{"formula": "PtCuAl2", "sg": "I-4m2", "xc": "r2SCAN+rVV10", "formation energy from the elements [eV atom⁻¹]": -0.63}
{"formula": "Ba2PdSe", "sg": "R-3m", "xc": "DFT-LDA", "remark": "doubtful: it includes the strain energy of another functional's geometry", "formation energy from the elements [eV atom⁻¹]": -1.14}
{"formula": "K2TeS3", "sg": "Cc", "xc": "PET-OMAD-S (machine-learned potential)", "formation energy from the elements [eV atom⁻¹]": -0.72}
{"formula": "W2Nb2SSe7", "sg": "P3m1", "xc": "HSE06 hybrid DFT", "remark": "doubtful: it includes the strain energy of another functional's geometry", "formation energy from the elements [eV atom⁻¹]": -0.81}
{"formula": "ZrNbSiC", "sg": "P6_3mc", "xc": "r2SCAN+SOC", "formation energy from the elements [eV atom⁻¹]": -0.74}
{"formula": "PtAgCu", "sg": "I4mm", "xc": "PET-OMAD-S (machine-learned potential)", "formation energy from the elements [eV atom⁻¹]": -0.02}
{"formula": "LaAgCuGa3", "sg": "P-6m2", "xc": "r2SCAN meta-GGA", "formation energy from the elements [eV atom⁻¹]": -0.41}
{"formula": "SrLaPt2P2", "sg": "P-3m1", "xc": "r2SCAN meta-GGA", "formation energy from the elements [eV atom⁻¹]": -1.42}
{"formula": "Ti4WMo3C4", "sg": "R3m", "xc": "r2SCAN meta-GGA", "formation energy from the elements [eV atom⁻¹]": -0.46}
{"formula": "Sc2HfZn6", "sg": "P6/mmm", "xc": "MS-PBEl", "remark": "doubtful: it includes the strain energy of another functional's geometry", "formation energy from the elements [eV atom⁻¹]": -0.34}
{"formula": "ScRhCuSi2", "sg": "I-4m2", "xc": "r2SCAN meta-GGA", "formation energy from the elements [eV atom⁻¹]": -0.77}
{"formula": "Mg2Bi2S4IBr", "sg": "Cm", "xc": "r2SCAN+D3(BJ)-ATM", "remark": "doubtful: it includes the strain energy of another functional's geometry", "formation energy from the elements [eV atom⁻¹]": -1.13}